DFT results

LAK on r2SCAN geometries gives an In atom (neighbours O at 2.05, 2.10, 2.11, 2.13 and 2.14 Å; nearest metal In at 3.19 Å; 3.24 Å from the defect) at interstitial H (charge 0; as H on metal; nearest metals Zn at 1.8 Å, Ga at 3.1 Å, Zn at 3.2 Å, In at 3.2 Å and In at 3.3 Å) in amorphous InGaZnO$_4$ with a low mass density of 5.24 g cm⁻³ (remark: a learned potential made the glass; the isotropic part lacks core polarization; this form is never the stable one in HSE06) an isotropic hyperfine parameter a for In-115 of -43.5 MHz, a ¹¹⁵In hyperfine coupling tensor principal component (smallest in magnitude) of -41.5 MHz, a ¹¹⁵In A-tensor principal value (middle by absolute value) of -42.9 MHz and a ¹¹⁵In hyperfine interaction along the principal axis of strongest coupling of -46.2 MHz. LAK on r2SCAN geometries predicts that an In atom (neighbours O at 2.08, 2.18, 2.22, 2.26 and 2.28 Å; nearest metal In at 3.01 Å; 1.88 Å from the defect) at an O vacancy (charge +1; the missing O was bonded to 3 In; nearest metals In at 1.5 Å, In at 1.9 Å, In at 3.4 Å, Zn at 3.5 Å and In at 3.5 Å) in amorphous ternary oxide containing indium and zinc in a mole ratio of 2 to 1 (remark: not checked against measurements; a learned potential made the glass; it may ionize in a larger cell; the isotropic part lacks core polarization; this form is never the stable one in HSE06) has an isotropic hyperfine parameter a for In-115 of 781 MHz, a ¹¹⁵In hyperfine coupling tensor principal component (smallest in magnitude) of 732 MHz, a ¹¹⁵In A-tensor principal value (middle by absolute value) of 735 MHz and a ¹¹⁵In hyperfine interaction along the principal axis of strongest coupling of 875 MHz. LAK on r2SCAN geometries predicts that an In atom (neighbours O at 2.05, 2.06, 2.10, 2.22 and 2.42 Å; nearest metal Zn at 2.92 Å; 4.22 Å from the defect) at interstitial H (charge 0; as H on metal; nearest metals Zn at 1.7 Å, Zn at 1.7 Å, Zn at 2.4 Å, Zn at 2.5 Å and Zn at 2.9 Å) in amorphous ternary oxide containing indium and zinc in a mole ratio of 1 to 5 (remark: a learned potential made the glass; the structure isn't a minimum in HSE06; the isotropic part lacks core polarization; this form is never the stable one in HSE06) has an isotropic hyperfine parameter a for In-115 of -39.4 MHz, a ¹¹⁵In hyperfine coupling tensor principal component (smallest in magnitude) of -36.2 MHz, a ¹¹⁵In A-tensor principal value (middle by absolute value) of -40.9 MHz and a ¹¹⁵In hyperfine interaction along the principal axis of strongest coupling of -41.1 MHz. LAK on r2SCAN geometries gives an In atom (neighbours O at 2.17, 2.18, 2.20, 2.20, 2.20 and 2.26 Å; nearest metal Zn at 3.16 Å; 5.67 Å from the defect) at an O vacancy holding one H (charge 0; as H on metal; the missing O was bonded to 2 In and 1 Zn; nearest metals Zn at 1.8 Å, In at 2.1 Å, In at 2.3 Å, In at 3.4 Å and Zn at 3.4 Å) in amorphous InGaZnO_x (In/Ga/Zn molar ratio 2/1/3) (remark: not checked against measurements; a learned potential made the glass; it may ionize in a larger cell; the isotropic part lacks core polarization; this form is never the stable one in HSE06) an isotropic hyperfine parameter a for In-115 of 77.0 MHz, a ¹¹⁵In hyperfine coupling tensor principal component (smallest in magnitude) of 74.0 MHz, a ¹¹⁵In A-tensor principal value (middle by absolute value) of 74.0 MHz and a ¹¹⁵In hyperfine interaction along the principal axis of strongest coupling of 83.0 MHz. HSE06 on r2SCAN geometries predicts that an In atom (neighbours O at 2.07, 2.15, 2.16 and 2.44 Å; nearest metal Ga at 3.32 Å; 2.15 Å from the defect) with the most spin in its sphere at an O vacancy (charge +1; the missing O was bonded to 2 In and 1 Ga; nearest metals In at 2.1 Å, In at 2.3 Å, Ga at 3.3 Å, In at 3.4 Å and In at 3.6 Å) in amorphous In-Ga oxide (In:Ga = 1:1) (remark: not checked against measurements; a learned potential made the glass; it may ionize in a larger cell; this method's Ga and In couplings were 30 to 70% too small in two measured radicals; the isotropic part lacks core polarization; this form is never the stable one in HSE06) has an isotropic hyperfine parameter a for In-115 of 5054 MHz, a ¹¹⁵In hyperfine coupling tensor principal component (smallest in magnitude) of 4984 MHz, a ¹¹⁵In A-tensor principal value (middle by absolute value) of 4987 MHz and a ¹¹⁵In hyperfine interaction along the principal axis of strongest coupling of 5190 MHz. HSE06 on r2SCAN geometries predicts that an In atom (neighbours O at 2.18, 2.21, 2.27, 2.32, 2.34 and 2.45 Å; nearest metal Zn at 3.03 Å; 4.38 Å from the defect) at an O vacancy (charge +1; the missing O was bonded to 1 In and 2 Ga; nearest metals Ga at 1.8 Å, In at 2.0 Å, Ga at 2.2 Å, Zn at 3.4 Å and In at 3.6 Å) in amorphous In-Ga-Zn oxide (In:Ga:Zn = 2:1:1) (remark: not checked against measurements; a learned potential made the glass; this method's Ga and In couplings were 30 to 70% too small in two measured radicals; the isotropic part lacks core polarization; this form is never the stable one in HSE06) has an isotropic hyperfine parameter a for In-115 of 125 MHz, a ¹¹⁵In hyperfine coupling tensor principal component (smallest in magnitude) of 123 MHz, a ¹¹⁵In A-tensor principal value (middle by absolute value) of 124 MHz and a ¹¹⁵In hyperfine interaction along the principal axis of strongest coupling of 127 MHz. r2SCAN gives an In atom (neighbours O at 2.08, 2.10, 2.11, 2.23, 2.24 and 2.33 Å; nearest metal Ga at 2.96 Å; 3.99 Å from the defect) at an O vacancy holding one H (charge 0; as H on metal; the missing O was bonded to 3 Ga; nearest metals Ga at 1.6 Å, Ga at 1.9 Å, Ga at 2.3 Å, Ga at 3.4 Å and Ga at 3.6 Å) in amorphous ternary oxide containing indium and gallium in a mole ratio of 1 to 5 (remark: not checked against measurements; a learned potential made the glass; this method's Ga and In couplings were 30 to 70% too small in two measured radicals; the isotropic part lacks core polarization; this form is never the stable one in HSE06) an isotropic hyperfine parameter a for In-115 of 32.6 MHz, a ¹¹⁵In hyperfine coupling tensor principal component (smallest in magnitude) of 32.1 MHz, a ¹¹⁵In A-tensor principal value (middle by absolute value) of 32.4 MHz and a ¹¹⁵In hyperfine interaction along the principal axis of strongest coupling of 33.1 MHz. LAK on r2SCAN geometries gives an In atom (neighbours O at 2.07, 2.13, 2.20, 2.24 and 2.29 Å; H at 1.96 Å; nearest metal Zn at 3.02 Å; 1.96 Å from the defect) at interstitial H (charge 0; as H on metal; nearest metals Zn at 1.8 Å, In at 2.0 Å, In at 2.7 Å, Zn at 2.9 Å and Zn at 3.6 Å) in amorphous InGaZnO_x (In/Ga/Zn molar ratio 5/1/3) (remark: a learned potential made the glass; the structure isn't a minimum in HSE06; the isotropic part lacks core polarization; this form is never the stable one in HSE06) an isotropic hyperfine parameter a for In-115 of -51.0 MHz, a ¹¹⁵In hyperfine coupling tensor principal component (smallest in magnitude) of -7.0 MHz, a ¹¹⁵In A-tensor principal value (middle by absolute value) of -72.0 MHz and a ¹¹⁵In hyperfine interaction along the principal axis of strongest coupling of -75.0 MHz. r2SCAN predicts that an In atom (neighbours O at 2.02, 2.10, 2.16, 2.21 and 2.28 Å; nearest metal In at 2.97 Å; 4.62 Å from the defect) at an O vacancy (charge +1; the missing O was bonded to 2 In and 1 Ga; nearest metals Ga at 1.8 Å, In at 2.5 Å, In at 2.6 Å, Ga at 2.9 Å and In at 3.6 Å) in amorphous ternary oxide containing indium and gallium in a mole ratio of 3 to 1 (remark: not checked against measurements; a learned potential made the glass; it may ionize in a larger cell; this method's Ga and In couplings were 30 to 70% too small in two measured radicals; the isotropic part lacks core polarization; this form is never the stable one in HSE06) has an isotropic hyperfine parameter a for In-115 of 89.4 MHz, a ¹¹⁵In hyperfine coupling tensor principal component (smallest in magnitude) of 88.1 MHz, a ¹¹⁵In A-tensor principal value (middle by absolute value) of 88.3 MHz and a ¹¹⁵In hyperfine interaction along the principal axis of strongest coupling of 91.7 MHz. HSE06 on r2SCAN geometries predicts that an In atom (neighbours O at 2.04, 2.05, 2.08 and 2.10 Å; nearest metal Zn at 3.05 Å; 2.53 Å from the defect) at an O vacancy (charge +1; the missing O was bonded to 4 In; nearest metals In at 1.9 Å, In at 2.1 Å, In at 2.5 Å, Zn at 2.9 Å and In at 2.9 Å) in amorphous ternary oxide containing indium and zinc in a mole ratio of 1 to 2 (remark: not checked against measurements; a learned potential made the glass; it may ionize in a larger cell; this method's Ga and In couplings were 30 to 70% too small in two measured radicals; the isotropic part lacks core polarization; this form is never the stable one in HSE06) has an isotropic hyperfine parameter a for In-115 of 50.9 MHz, a ¹¹⁵In hyperfine coupling tensor principal component (smallest in magnitude) of 49.0 MHz, a ¹¹⁵In A-tensor principal value (middle by absolute value) of 49.5 MHz and a ¹¹⁵In hyperfine interaction along the principal axis of strongest coupling of 54.1 MHz. LAK on r2SCAN geometries gives an In atom (neighbours O at 2.06, 2.13, 2.16, 2.19 and 2.22 Å; nearest metal In at 3.22 Å; 2.58 Å from the defect) at an O vacancy holding one H (charge 0; as H on metal; the missing O was bonded to 4 In; nearest metals In at 2.1 Å, In at 2.1 Å, In at 2.6 Å, In at 2.6 Å and In at 2.9 Å) in amorphous InGaZnO_x (In/Ga/Zn molar ratio 3/1/1) (remark: not checked against measurements; a learned potential made the glass; it may ionize in a larger cell; the isotropic part lacks core polarization; this form is never the stable one in HSE06) an isotropic hyperfine parameter a for In-115 of 213 MHz, a ¹¹⁵In hyperfine coupling tensor principal component (smallest in magnitude) of 198 MHz, a ¹¹⁵In A-tensor principal value (middle by absolute value) of 199 MHz and a ¹¹⁵In hyperfine interaction along the principal axis of strongest coupling of 241 MHz. HSE06 on r2SCAN geometries gives an In atom (neighbours O at 2.06, 2.10, 2.13, 2.19 and 2.33 Å; nearest metal Ga at 3.03 Å; 4.63 Å from the defect) at an O vacancy (charge +1; the missing O was bonded to 1 In and 2 Ga; nearest metals Ga at 2.0 Å, In at 2.1 Å, Ga at 2.6 Å, Ga at 2.9 Å and In at 3.6 Å) in amorphous ternary oxide containing indium and gallium in a mole ratio of 2 to 1 (remark: not checked against measurements; a learned potential made the glass; the structure isn't a minimum in HSE06; it may ionize in a larger cell; this method's Ga and In couplings were 30 to 70% too small in two measured radicals; the isotropic part lacks core polarization; this form is never the stable one in HSE06) an isotropic hyperfine parameter a for In-115 of 177 MHz, a ¹¹⁵In hyperfine coupling tensor principal component (smallest in magnitude) of 175 MHz, a ¹¹⁵In A-tensor principal value (middle by absolute value) of 176 MHz and a ¹¹⁵In hyperfine interaction along the principal axis of strongest coupling of 179 MHz. LAK on r2SCAN geometries gives an In atom (neighbours O at 2.16, 2.18, 2.20, 2.24, 2.30 and 2.32 Å; nearest metal Ga at 3.12 Å; 2.5 Å from the defect) at an O vacancy (charge +1; the missing O was bonded to 3 In; nearest metals In at 2.0 Å, In at 2.1 Å, In at 2.5 Å, Zn at 3.4 Å and Ga at 3.5 Å) in amorphous InGaZnO_x (In/Ga/Zn molar ratio 2/3/1) (remark: not checked against measurements; a learned potential made the glass; the isotropic part lacks core polarization; this form is never the stable one in HSE06) an isotropic hyperfine parameter a for In-115 of 68.0 MHz, a ¹¹⁵In hyperfine coupling tensor principal component (smallest in magnitude) of 65.0 MHz, a ¹¹⁵In A-tensor principal value (middle by absolute value) of 66.0 MHz and a ¹¹⁵In hyperfine interaction along the principal axis of strongest coupling of 74.0 MHz.